Calculated properties

r2SCAN gives the 13 O atoms (those within 4 Å of the defect) at an O vacancy holding one H (charge -1; as H on metal; the missing O was bonded to 2 In and 2 Ga; nearest metals Ga at 1.9 Å, Ga at 2.4 Å, In at 2.5 Å, In at 2.6 Å and In at 2.7 Å) in non-crystalline In-Ga oxide of metal composition In:Ga = 1:2 (remark: not checked against measurements; a learned potential made the glass; metals trap two of the electrons, and in HSE06 such forms are almost never as stable as charge +1; without the cell's charged background, about 0.2 eV higher per unit of positive charge) a mean initial-state O 1s binding-energy shift (relative to the same atoms without the defect) of 0.08 eV.

r2SCAN gives the 11 O atoms (those within 4 Å of the defect) at an O vacancy (charge +2; the missing O was bonded to 3 In; nearest metals In at 2.4 Å, In at 2.6 Å, In at 2.9 Å, In at 2.9 Å and Zn at 3.2 Å) in In-Ga-Zn oxide (amorphous, 10:1:1 metal atomic ratio) (remark: not checked against measurements; a learned potential made the glass; without the cell's charged background, about 0.2 eV higher per unit of positive charge) a mean initial-state O 1s binding-energy shift (relative to the same atoms without the defect) of 0.18 eV.

r2SCAN gives the 96 O atoms in a-InGaZnO₄ obtained at a quenching rate of 270 K ps⁻¹ (defect-free, quenched sample 1) (remark: not checked against measurements; a learned potential made the glass) a mean initial-state O 1s binding-energy shift (of the 4 bonded to 3 In, relative to the mean of all) of -0.52 eV, a mean initial-state O 1s binding-energy shift (of the 6 bonded to 3 In and 1 Ga, relative to the mean of all) of 0.13 eV, a mean initial-state O 1s binding-energy shift (of the 4 bonded to 3 In and 1 Zn, relative to the mean of all) of -0.22 eV, a mean initial-state O 1s binding-energy shift (of the 8 bonded to 1 In and 2 Ga, relative to the mean of all) of 0.13 eV, a mean initial-state O 1s binding-energy shift (of the 5 bonded to 1 In, 2 Ga and 1 Zn, relative to the mean of all) of 0.27 eV and a mean initial-state O 1s binding-energy shift (of the 14 bonded to 1 In, 1 Ga and 1 Zn, relative to the mean of all) of -0.25 eV.

PBEsol on HSE06 geometries predicts that the model's 3 O atoms bonded to one Hf and one Si in the amorphous SiO2 on the channel's upper face in a stack of HfO2/nitrided SiO2 on Si(001) (remark: atoms' shifts narrowly missed their lab check; one small model of the interface) has a mean initial-state O 1s binding-energy shift (relative to the mean line inside the amorphous SiO2 on the channel's upper face) of -0.62 eV, a lowest initial-state O 1s binding-energy shift (relative to the mean line inside the amorphous SiO2 on the channel's upper face) of -0.79 eV and a highest initial-state O 1s binding-energy shift (relative to the mean line inside the amorphous SiO2 on the channel's upper face) of -0.45 eV.

r2SCAN gives the 12 O atoms (those within 4 Å of the defect) at an O vacancy holding one H (charge -1; as H on metal; the missing O was bonded to 2 Ga and 2 Zn; nearest metals Ga at 1.8 Å, Zn at 2.6 Å, Zn at 2.8 Å, Zn at 3.3 Å and Zn at 3.4 Å) in non-crystalline Ga-Zn oxide of metal composition Ga:Zn = 1:2 (remark: not checked against measurements; a learned potential made the glass; metals trap two of the electrons, and in HSE06 such forms are almost never as stable as charge +1; includes a lasting rearrangement of the glass; without the cell's charged background, about 0.2 eV higher per unit of positive charge) a mean initial-state O 1s binding-energy shift (relative to the same atoms without the defect) of -0.11 eV.

r2SCAN gives the 16 non-hydroxyl O atoms (those within 4 Å of the defect) at interstitial H (charge -1; as a hydroxyl; nearest metals Ga at 2.5 Å, Ga at 2.5 Å, Ga at 2.7 Å, Ga at 3.0 Å and Ga at 3.1 Å) in non-crystalline In-Ga oxide of metal composition In:Ga = 1:5 (remark: not checked against measurements; a learned potential made the glass; metals trap two of the electrons, and in HSE06 such forms are almost never as stable as charge +1; includes a lasting rearrangement of the glass; without the cell's charged background, about 0.2 eV higher per unit of positive charge) a mean initial-state O 1s binding-energy shift (relative to the same atoms without the defect) of -0.11 eV.

r2SCAN gives the 13 O atoms (those within 4 Å of the defect) at an O vacancy holding one H (charge +1; as H on metal; the missing O was bonded to 3 In and 1 Zn; nearest metals Zn at 1.9 Å, In at 2.2 Å, In at 2.6 Å, In at 2.7 Å and Zn at 2.7 Å) in non-crystalline In-Zn oxide of metal composition In:Zn = 1:1 (remark: not checked against measurements; a learned potential made the glass; without the cell's charged background, about 0.2 eV higher per unit of positive charge) a mean initial-state O 1s binding-energy shift (relative to the same atoms without the defect) of 0.14 eV.

PBEsol on HSE06 geometries gives the model's 59 O atoms bonded to two Si in the amorphous SiO2 in a stack of 4H-SiC/SiO₂ heterostructure formed on the polar faces (model no. 3) (remark: atoms' shifts narrowly missed their lab check; one small model of the interface) a mean initial-state O 1s binding-energy shift (relative to the mean line inside the amorphous SiO2) of -0.04 eV, a lowest initial-state O 1s binding-energy shift (relative to the mean line inside the amorphous SiO2) of -0.45 eV and a highest initial-state O 1s binding-energy shift (relative to the mean line inside the amorphous SiO2) of 0.31 eV.

r2SCAN predicts that the 11 non-hydroxyl O atoms (those within 4 Å of the defect) at interstitial H (charge +1; as a hydroxyl; nearest metals Zn at 2.4 Å, Zn at 2.5 Å, In at 2.6 Å, Ga at 2.6 Å and In at 2.7 Å) in In-Ga-Zn oxide (amorphous, 1:3:2 metal atomic ratio) (remark: not checked against measurements; a learned potential made the glass; without the cell's charged background, about 0.2 eV higher per unit of positive charge) has a mean initial-state O 1s binding-energy shift (relative to the same atoms without the defect) of 0.07 eV.

r2SCAN predicts that the 10 O atoms (those within 4 Å of the defect) at an O vacancy holding one H (charge +1; as H on metal; the missing O was bonded to 1 In and 2 Ga; nearest metals Ga at 1.7 Å, In at 2.2 Å, Ga at 2.8 Å, In at 3.4 Å and Ga at 3.6 Å) in non-crystalline In-Ga oxide of metal composition In:Ga = 1:1 (remark: not checked against measurements; a learned potential made the glass; includes a lasting rearrangement of the glass; without the cell's charged background, about 0.2 eV higher per unit of positive charge) has a mean initial-state O 1s binding-energy shift (relative to the same atoms without the defect) of 0.03 eV.

r2SCAN gives the 12 non-hydroxyl O atoms (those within 4 Å of the defect) at interstitial H (charge +1; as a hydroxyl; nearest metals Zn at 2.5 Å, In at 2.6 Å, In at 2.7 Å, In at 2.9 Å and In at 3.2 Å) in In-Ga-Zn oxide (amorphous, 2:1:1 metal atomic ratio) (remark: not checked against measurements; a learned potential made the glass; without the cell's charged background, about 0.2 eV higher per unit of positive charge) a mean initial-state O 1s binding-energy shift (relative to the same atoms without the defect) of 0.11 eV.

PBEsol on HSE06 geometries predicts that the model's 3 O atoms bonded to three In in the amorphous In3GaZn2O8 in a stack of amorphous HfO2 on amorphous In3GaZn2O8 (remark: atoms' shifts narrowly missed their lab check; one small model of the interface) has a mean initial-state O 1s binding-energy shift (relative to the mean line inside the amorphous In3GaZn2O8) of -0.04 eV, a lowest initial-state O 1s binding-energy shift (relative to the mean line inside the amorphous In3GaZn2O8) of -0.27 eV and a highest initial-state O 1s binding-energy shift (relative to the mean line inside the amorphous In3GaZn2O8) of 0.27 eV.

PBEsol on HSE06 geometries gives the model's 19 O atoms bonded to two Hf and one Zr in the amorphous Hf0.5Zr0.5O2 in a stack of Hf₀.₅Zr₀.₅O₂/SiO₂ gate stack on Si(001) (remark: atoms' shifts narrowly missed their lab check; one small model of the interface; includes this model's interface dipole) a mean initial-state O 1s binding-energy shift (relative to the mean line inside the amorphous SiO2 on the channel's upper face) of -0.11 eV, a lowest initial-state O 1s binding-energy shift (relative to the mean line inside the amorphous SiO2 on the channel's upper face) of -0.45 eV and a highest initial-state O 1s binding-energy shift (relative to the mean line inside the amorphous SiO2 on the channel's upper face) of 0.37 eV.

r2SCAN gives the 12 non-hydroxyl O atoms (those within 4 Å of the defect) at interstitial H (charge +1; as a hydroxyl; nearest metals Zn at 2.3 Å, In at 2.6 Å, In at 2.7 Å, In at 2.7 Å and Zn at 3.0 Å) in In-Ga-Zn oxide (amorphous, 5:1:3 metal atomic ratio) (remark: not checked against measurements; a learned potential made the glass; without the cell's charged background, about 0.2 eV higher per unit of positive charge) a mean initial-state O 1s binding-energy shift (relative to the same atoms without the defect) of 0.16 eV.

r2SCAN predicts that the 13 O atoms (those within 4 Å of the defect) at interstitial H (charge -1; as H on metal; nearest metals In at 1.8 Å, In at 1.9 Å, Zn at 3.1 Å, In at 3.3 Å and Ga at 3.3 Å) in amorphous In-Ga-Zn oxide (In:Ga:Zn = 4:1:1) (remark: not checked against measurements; a learned potential made the glass; usually not the lowest form at this charge; without the cell's charged background, about 0.2 eV higher per unit of positive charge) has a mean initial-state O 1s binding-energy shift (relative to the same atoms without the defect) of -0.06 eV.

r2SCAN predicts that the 12 non-hydroxyl O atoms (those within 4 Å of the defect) at interstitial H (charge +1; as a hydroxyl; nearest metals In at 2.5 Å, In at 2.7 Å, In at 2.7 Å, Zn at 2.8 Å and Zn at 3.0 Å) in amorphous In-Ga-Zn oxide (In:Ga:Zn = 5:1:6) (remark: not checked against measurements; a learned potential made the glass; without the cell's charged background, about 0.2 eV higher per unit of positive charge) has a mean initial-state O 1s binding-energy shift (relative to the same atoms without the defect) of 0.03 eV.

r2SCAN gives the 90 O atoms in In-Ga-Zn oxide (amorphous, 1:1:2 metal atomic ratio) (defect-free, quenched sample 4) (remark: not checked against measurements; a learned potential made the glass) a mean initial-state O 1s binding-energy shift (of the 3 bonded to 1 In and 2 Ga, relative to the mean of all) of 0.31 eV, a mean initial-state O 1s binding-energy shift (of the 3 bonded to 1 In, 2 Ga and 1 Zn, relative to the mean of all) of 0.42 eV, a mean initial-state O 1s binding-energy shift (of the 11 bonded to 1 In, 1 Ga and 1 Zn, relative to the mean of all) of -0.22 eV, a mean initial-state O 1s binding-energy shift (of the 15 bonded to 1 In, 1 Ga and 2 Zn, relative to the mean of all) of 0.08 eV, a mean initial-state O 1s binding-energy shift (of the 4 bonded to 1 In and 2 Zn, relative to the mean of all) of -0.24 eV and a mean initial-state O 1s binding-energy shift (of the 9 bonded to 1 In and 3 Zn, relative to the mean of all) of -0.02 eV.

r2SCAN gives the 12 O atoms (those within 4 Å of the defect) at an O vacancy holding one H (charge -1; as H on metal; the missing O was bonded to 1 In and 3 Zn; nearest metals Zn at 1.8 Å, Zn at 2.2 Å, In at 2.3 Å, Zn at 2.5 Å and Zn at 3.1 Å) in non-crystalline In-Zn oxide of metal composition In:Zn = 1:5 (remark: not checked against measurements; a learned potential made the glass; it may ionize in a larger cell; metals trap two of the electrons, and in HSE06 such forms are almost never as stable as charge +1; without the cell's charged background, about 0.2 eV higher per unit of positive charge) a mean initial-state O 1s binding-energy shift (relative to the same atoms without the defect) of 0.01 eV.

r2SCAN predicts that the 12 O atoms (those within 4 Å of the defect) at an O vacancy (charge 0; the missing O was bonded to 1 In, 1 Ga and 1 Zn; nearest metals Ga at 1.6 Å, Zn at 1.7 Å, In at 2.3 Å, In at 3.0 Å and Zn at 3.1 Å) in In-Ga-Zn oxide (amorphous, 4:2:3 metal atomic ratio) (remark: not checked against measurements; a learned potential made the glass) has a mean initial-state O 1s binding-energy shift (relative to the same atoms without the defect) of 0.03 eV.

r2SCAN gives the 11 O atoms (those within 4 Å of the defect) at an O vacancy (charge 0; the missing O was bonded to 2 In and 2 Zn; nearest metals Zn at 1.7 Å, In at 2.0 Å, Zn at 2.3 Å, In at 2.5 Å and In at 3.2 Å) in In-Ga-Zn oxide (amorphous, 3:1:2 metal atomic ratio) (remark: not checked against measurements; a learned potential made the glass; it may ionize in a larger cell) a mean initial-state O 1s binding-energy shift (relative to the same atoms without the defect) of 0.13 eV.

r2SCAN gives the 12 O atoms (those within 4 Å of the defect) at an O vacancy (charge +2; the missing O was bonded to 1 In and 2 Ga; nearest metals Ga at 2.0 Å, In at 2.1 Å, Ga at 2.3 Å, Zn at 2.7 Å and In at 3.4 Å) in amorphous In-Ga-Zn oxide (In:Ga:Zn = 3:1:1) (remark: not checked against measurements; a learned potential made the glass; without the cell's charged background, about 0.2 eV higher per unit of positive charge) a mean initial-state O 1s binding-energy shift (relative to the same atoms without the defect) of 0.17 eV.

r2SCAN gives the 11 O atoms (those within 4 Å of the defect) at interstitial H (charge -1; as H on metal; nearest metals In at 1.8 Å, Ga at 1.9 Å, Zn at 3.3 Å, In at 3.4 Å and In at 3.4 Å) in amorphous In-Ga-Zn oxide (In:Ga:Zn = 2:2:1) (remark: not checked against measurements; a learned potential made the glass; usually not the lowest form at this charge; includes a lasting rearrangement of the glass; without the cell's charged background, about 0.2 eV higher per unit of positive charge) a mean initial-state O 1s binding-energy shift (relative to the same atoms without the defect) of -0.10 eV.

r2SCAN predicts that the 14 O atoms (those within 4 Å of the defect) at an O vacancy holding one H (charge +1; as H on metal; the missing O was bonded to 3 Ga; nearest metals Ga at 1.8 Å, Ga at 2.0 Å, Ga at 2.3 Å, Zn at 3.2 Å and Ga at 3.3 Å) in non-crystalline Ga-Zn oxide of metal composition Ga:Zn = 2:1 (remark: not checked against measurements; a learned potential made the glass; without the cell's charged background, about 0.2 eV higher per unit of positive charge) has a mean initial-state O 1s binding-energy shift (relative to the same atoms without the defect) of 0.22 eV.

r2SCAN predicts that the 81 O atoms in non-crystalline In-Zn oxide of metal composition In:Zn = 1:3 (defect-free, quenched sample 4) (remark: not checked against measurements; a learned potential made the glass) has a mean initial-state O 1s binding-energy shift (of the 16 bonded to 2 In and 2 Zn, relative to the mean of all) of 0.04 eV, a mean initial-state O 1s binding-energy shift (of the 7 bonded to 3 In and 1 Zn, relative to the mean of all) of 0.10 eV, a mean initial-state O 1s binding-energy shift (of the 34 bonded to 1 In and 3 Zn, relative to the mean of all) of 0.01 eV, a mean initial-state O 1s binding-energy shift (of the 3 bonded to 1 In and 4 Zn, relative to the mean of all) of 0.26 eV and a mean initial-state O 1s binding-energy shift (of the 14 bonded to 4 Zn, relative to the mean of all) of -0.02 eV.